Within r2SCAN meta-GGA, the neutral Ga self-interstitial (Ga_{i}) in Zr6NiGa2 (P-62m, No. 189) (27-site supercell) is found to have a displacement d_max of the most displaced host atom of 0.712 angstrom.
Within r2SCAN meta-GGA, In8Ga4Sb9P3 (Fmm2, No. 42) is found to have an average distance d_avg from Sb to the 4 nearest atoms of 2.770 angstrom.
Within r²SCAN+D3(BJ)-ATM, CaAuBi (F-43m) is found to have a density of states N(E) averaged over approximately E_F ± 0.4 eV of 0.113 states/eV per atom.
the ordered Cd0.5Zn0.5S (010) surface (Pmc21, No. 26) (6.9 Å thick film) was studied in GW (G0W0 from PBEsol), where its theoretical direct gap E_g,dir equals 3.620 eV.
Within HSE06+D3, ordered TiSe2.5S0.5 (Pm, No. 6) is found to have a mixing enthalpy with respect to P21/m TiS3 and P21/m TiSe3 of 5.087 meV/atom.
Within HSE12s, the Co4Ni (010) surface (Immm, No. 71) (5.2 Å thick film) (remark: doubtful: the cells may be in different spin or electronic states, so their differences needn't come from the stated change) is found to have a vacuum work function of 3.85 eV.
Within r2SCAN meta-GGA, a Zn dopant on an Al site (Zn_{Al}) in ordered In0.4Ga0.2Al0.4As (I-4m2, No. 119) (sublattice concentration 1/6) is found to have a substitutional energy of 1.28 eV.
A Hf dopant on a Ta site (Hf_{Ta}) in ordered Ta0.5Nb0.5Mo (P4/mmm, No. 123) (sublattice concentration 1/8) was studied in r2SCAN meta-GGA, where its substitutional energy equals 0.49 eV.
A (010) slab of SrAg2In5 (roughly 12 angstroms thick, using the ordered phase's crystallographic axes) was studied in r2SCAN meta-GGA, where its vacuum work function equals 4.04 eV.
Within r²SCAN+D4, Cd substituting for Cu in CsK4CuO2Se (P4/mmm) (1 in 4) is found to have a theoretical largest gap near E_F of 0.842 eV and a theoretical HOMO-LUMO gap of 0.000 eV.
the CeSi2 (110) surface (I41/amd, No. 141) (10.0 Å thick film) was studied in optB86b-vdW, where its vacuum work function equals 3.81 eV.
ordered Mg0.25Hg0.75S (P-43m, No. 215) was studied in PET-OMAD-S (machine-learned potential), where its V/N equals 24.5 Å³/atom.
The neutral La self-interstitial (La_{i}) in LaPd4Zn (Cmmm, No. 65) (36-site supercell) was studied in r2SCAN meta-GGA, where its density of states N(E) averaged over approximately E_F ± 0.4 eV equals 0.366 states/eV per atom.
Within PET-OMat-S (machine-learned potential), Ti2FeCoSb2 (I-42d, No. 122) is found to have a Hill-averaged shear modulus G_H of 54.55 GPa, a VRH-averaged elastic modulus E of 142.8 GPa, a stiffness matrix element C11 of 227.3 GPa, a stiffness matrix element C12 of 73.51 GPa, a stiffness matrix element C13 of 73.57 GPa and a stiffness matrix element C33 of 226.7 GPa.
A neutral Si monovacancy (V_{Si}) (site 4 of 5) in MoSi5C6 (P3m1, No. 156) (48-atom simulation cell, with respect to the elemental phases) was studied in PET-MAD-S 1.6 (machine-learned potential), where its energy of formation equals 7.24 eV.
the BaCoAuP (100) surface (P4/nmm, No. 129) (5.7 Å thick film) was studied in BEEF-vdW, where its magnetization M equals 0.00 μB per atom.